aluminium nitride, Ag dopant on an Al site (Ag_Al), charge +1, spin 3/2, about C3v symmetry, nucleus: N with 4 Al at 1.88 to 1.89 Å, 4.78 Å from the atom with the most spin, mean of 3 alike by DFT-HSE06 => isotropic ¹⁴N hyperfine coupling a 0.73 MHz, axial ¹⁴N hyperfine coupling b (A∥ = a + 2b) 0.51 MHz, quadrupole coupling eQVzz/h of ¹⁴N -0.05 MHz, net spin on the atom (in its Voronoi cell) 0.025 electrons, net s spin on the atom (in its PAW sphere) 0.001 electrons, net p spin on the atom (in its PAW sphere) 0.018 electrons
gallium mononitride, Li dopant on a Ga site next to an Al dopant on a Ga site (Li_Ga–Al_Ga), charge -1, spin 1/2, about C1 symmetry, nucleus: N with 4 Ga at 1.95 to 1.96 Å, 2.99 Å from the atom with the most spin, the higher in isotropic coupling's size of 2 such by DD-PBE0 on HSE06 geometries => isotropic ¹⁴N hyperfine coupling a 3.84 MHz, axial ¹⁴N hyperfine coupling b (A∥ = a + 2b) 2.56 MHz, quadrupole coupling eQVzz/h of ¹⁴N 0.21 MHz, net spin on the atom (in its Voronoi cell) 0.045 electrons
hexagonal boron nitride, C dopant on a B site next to an Al dopant on a B site (C_B–Al_B), at the measured lattice, charge 0, spin 1/2, about C1 symmetry, nucleus: N with 1 C at 1.43 Å and 2 B at 1.45 to 1.49 Å, 1.43 Å from the atom with the most spin by DFT-HSE06 => isotropic ¹⁴N hyperfine coupling a -4.67 MHz, axial ¹⁴N hyperfine coupling b (A∥ = a + 2b) 1.02 MHz, quadrupole coupling eQVzz/h of ¹⁴N 2.43 MHz, field-gradient asymmetry η 0.29, net spin on the atom (in its Voronoi cell) 0.021 electrons, net s spin on the atom (in its PAW sphere) -0.002 electrons